non-crystalline In–Ga–Zn oxide with [In]:[Ga]:[Zn] = 2:1:3, O atom (bonded to 1 In, 1 Ga and 2 Zn; 3.31 Å from the defect) at interstitial H (charge -1; as H on metal; nearest metals In at 1.7 Å, Ga at 2.6 Å, Zn at 2.7 Å, Ga at 2.8 Å and Zn at 3.1 Å)
functional: HSE06 on r2SCAN geometries
remark: such values missed their lab check; a learned potential made the glass; usually not the lowest form at this charge; includes a lasting rearrangement of the glass
quadrupole coupling C_Q of ¹⁷O: -1.02 MHz

gas-phase dissociative electron attachment e⁻ + InH3(OMe2) → InH2(OMe2)⁻ (as loosely held pieces) + H
functional: CCSD(T)//ωB97X-D3(BJ)
remark: not checked against measurements
thermochemical threshold energy at 0 K: 2.01 eV

LaNi₂Si [R3̄m]
functional: r2SCAN + spin-orbit coupling + Boltzmann transport
remark: the same calculation in r2SCAN missed its lab check
phonon-limited resistivity at 673 K (along a): 30.6 μΩ cm
phonon-limited resistivity at 673 K (along c): 115 μΩ cm
phonon-limited resistivity at 673 K (averaged over directions): 40.5 μΩ cm

wurtzite Al0.67Sc0.33N with B on 8.33% of the cation sites, (0001) film at 0% biaxial strain, one quasi-random Al28Sc16B4N48 cell
functional: r2SCAN meta-GGA
remark: the same calculation in r2SCAN+rVV10 missed its lab check
electromechanical coupling kt²: 12.7 %

aqueous oxidation of the Si-Si bond of SiF-Si at a corner of a ten-atom cage cut from silicon and capped with H, as on a (111) face (a cluster model of silicon) by H2O2, microsolvated by 3 additional H2O, c(etchant) = 1 mol/L, oxidation in multiple steps
functional: LC-ωPBE-D3(BJ)/SMD//B3LYP-D4
remark: this method missed its lab check
Gibbs energy of the reactant complex relative to the separated reactants (25 °C): 30.7 kJ/mol
Gibbs energy of the intermediate relative to the separated reactants (adduct, 25 °C): 83.7 kJ/mol
Gibbs energy of the second transition state relative to the separated reactants (Si-O forms, Si-Si breaks, O-O breaks and 2 H transfers, 25 °C): 105.4 kJ/mol
Gibbs energy of the product complex relative to the separated reactants (25 °C): -465.4 kJ/mol

Pd₂Zn [Pnma]
functional: rev-vdW-DF2
remark: not checked against measurements; counts from a falsely ferromagnetic state of an element
harmonic free energy of formation at 200 °C: -0.448 eV/atom
harmonic free energy of formation at 300 °C: -0.446 eV/atom
harmonic free energy of formation at 400 °C: -0.444 eV/atom

reaction Mo((CH3)3CN)* + O* → Mo(CH3C(CH2)(CH3)N)* + OH* on Mo(321)
functional: rev-vdW-DF2
remark: this method missed its lab check
activation barrier from the separately adsorbed reactants: 1.68 eV

β-Ga₂O₃, technetium replacing gallium, lowest-energy configuration for each charge state
functional: DD-r2SCAN
remark: not checked against measurements
relaxation volume (charge +1, Fermi level at the valence band top): 3.9 Å³
relaxation volume (charge +1, Fermi level at the conduction band bottom): 11.1 Å³

the gas-phase dissociative ionization e⁻ + AlCpH2 → AlH2 + Cp⁺ + 2 e⁻
functional: CCSD(T)//ωB97X-D3(BJ)
remark: not checked against measurements
thermochemical threshold energy at 0 K: 11.81 eV

pair of neutral P and Fe atoms in vacuum, lowest electronic state found, classical scattering, repulsive part of the potential, vs. center-of-mass energy
functional: scalar-relativistic CCSD(T)
remark: not checked against measurements; a point of its curve is missing
momentum-transfer cross section (at 100 eV): 2.90 Å²
momentum-transfer cross section (at 300 eV): 1.77 Å²
momentum-transfer cross section (at 1000 eV): 0.876 Å²
momentum-transfer cross section (at 3000 eV): 0.403 Å²

CsCl-type LuHg [Pm3̄m], DFT-r2SCAN optimised crystal structure
functional: r2SCAN + Boltzmann transport with a constant mean free path
remark: this method missed its lab check
apparent carrier density from the size of the mean Hall coefficient at 295 K: 6.15 ×10²² cm⁻³
Hall mobility at 295 K per nm of mean free path: 0.849 cm²/(V s)

adsorbate-free W(110), C atom (bonded to 2 O, and to 2 W of the surface) of intact adsorbed CO2, coverage = 0.88/nm2
functional: r2SCAN ΔSCF on r2SCAN+rVV10 geometries
remark: its lab check passed, but had no case like this; at best metastable, as a reacted form is lower
core-level C 1s binding energy (from the Fermi level, calibrated to one measured line): 285.77 eV

SiO₂ (amorphous, ordinary density, from bond switching), one Ar atom, guest at the saddle point in one glass model's migration bottleneck, inside a ring with 12 Si and 12 O members, centred 2.53 Å from the nearest atom before gas insertion, tightest contact Ar to O 2.74 Å
functional: r2SCAN+rVV10
remark: the glass is a bond-switching model
Bader charge of Ar: 0.00 e
largest displacement of an atom of the glass: 0.22 Å
strain energy of the glass: 0.16 eV

non-polar orthorhombic (Pbcn) Hf0.5Zr0.5O2 with S on 3.12% of the anion sites, stress-free, Hf₁₆Zr₁₆O₆₂S₂ SQS supercell, one configuration
functional: DFT (PBEsol)
remark: not checked against measurements
energy relative to the polar Pca21 phase: 53.1 meV per formula unit

amorphous Si3N4 with 4.3 NH2 and 4.3 NH per nm², reaction NH2* + PhSH → SPh* + NH3 (PhSH = benzenethiol), 1.16 nm² cell, gas at 10 Pa
functional: transition-state theory on HSE06-D3(BJ)//r2SCAN+rVV10
remark: r2SCAN+rVV10 missed its lab check on sticking probabilities; a lower path may exist; its edge-sharing tetrahedra may be unusually reactive; one patch of a glass that a learned potential made; the slab has a lower form
log10 of the net rate per site in s⁻¹, ignoring competing reactions (150 °C): -3.2
log10 of the net rate per site in s⁻¹, ignoring competing reactions (250 °C): -2.8
log10 of the net rate per site in s⁻¹, ignoring competing reactions (350 °C): -2.5
log10 of the net rate per site in s⁻¹, ignoring competing reactions (450 °C): -2.3

non-polar orthorhombic HfO₂ (space group Pbcn) co-doped with 6.25 cat.% La and 3.12 cat.% W, stress-free, Hf₂₉La₂WO₆₄ SQS supercell, one configuration
functional: r2SCAN+rVV10
volume per cation site: 36.56 Å³

gaseous WOF⁺, triplet, cation of: fluorooxotungsten
functional: ωB97M-V//ωB97X-D3(BJ)
remark: the singlet is spin-contaminated, so the true gap is probably about twice this
electronic energy of the singlet relative to the triplet: 0.28 eV

2H-MoTe₂, oxygen replacing tellurium, under the most favourable growth conditions for the dopant, Δμ_O = -3.14 eV and Δμ_Te = -0.35 eV relative to the elemental phases
functional: r2SCAN+rVV10 with HSE06 band edges
remark: not checked against measurements
formation energy with Fermi level at valence band top (charge 0): 1.17 eV
formation energy with Fermi level in mid gap: 1.17 eV

amorphous Ga-Zn-O with Ga:Zn = 5:1, O atom (bonded to 3 Ga; to 4 Ga without the defect; 2.88 Å from the defect) at an O vacancy holding one H (charge -1; as H on metal; the missing O was bonded to 2 Ga and 2 Zn; nearest metals Ga at 1.4 Å, Ga at 1.7 Å, Ga at 2.1 Å, Ga at 3.0 Å and Ga at 3.6 Å)
functional: r2SCAN meta-GGA
remark: such values missed their lab check; a learned potential made the glass; metals trap two of the electrons, and in HSE06 such forms are almost never as stable as charge +1
quadrupole coupling C_Q of ¹⁷O: 4.63 MHz
field-gradient asymmetry η: 0.28

pair of neutral I and Au atoms in vacuum, lowest-energy state found, with respect to the isolated atoms
functional: scalar-relativistic PBE0
remark: not checked against measurements
interaction energy (1.5 Å apart): 35.85 eV
interaction energy (1.6 Å apart): 22.13 eV
interaction energy (1.8 Å apart): 7.165 eV
interaction energy (2 Å apart): 0.770 eV
interaction energy (2.2 Å apart): -1.752 eV
interaction energy (2.4 Å apart): -2.518 eV

the gas-phase reaction B(NEt2)3 + NH3 → B(NH2)(NEt2)2 + HNEt2
functional: ωB97M(2)//PBE0-D3(BJ)
remark: not checked against measurements
reaction enthalpy at 298 K: -0.9 kJ/mol

orthorhombic CuS [Cmcm], r2SCAN-relaxed structure, a < b < c
functional: LAK + Boltzmann transport with a constant relaxation time
remark: the same calculation in r2SCAN missed its lab check on Hall coefficients for a constant mean free path; so anisotropic that a polycrystal's value can lie far from the mean
ordinary weak-field Hall coefficient at 295 K (negative if electron-like) (field along a): 3.48 ×10⁻¹⁰ m³/C
ordinary weak-field Hall coefficient at 295 K (negative if electron-like) (field along b): 4.40 ×10⁻¹⁰ m³/C
ordinary weak-field Hall coefficient at 295 K (negative if electron-like) (field along c): 6.59 ×10⁻¹⁰ m³/C
ordinary weak-field Hall coefficient at 295 K (negative if electron-like) (averaged over directions): 4.82 ×10⁻¹⁰ m³/C

clean (001) face of TiSi₂ in the C54 structure, C atom (bonded to H and 2 C; one of 4 alike) of intact adsorbed RuCp2, coverage = 0.64/nm2
functional: r2SCAN ΔSCF on r2SCAN+rVV10 geometries
remark: its lab check passed, but had no case like this; the thin slab distorts; the surface is metastable, as it has a lower form; partly dissociated, with a bond stretched by over 18%; a charge-transfer final state, so the main line may lie higher
core-level C 1s binding energy (from the Fermi level, calibrated to one measured line): 284.17 eV

F atom transfer from adsorbed PF₂ to the Si-terminated NiSi₂(111) surface, leaving PF*
functional: RPBE//rev-vdW-DF2
remark: not checked against measurements
reaction energy (each species adsorbed separately): -0.92 eV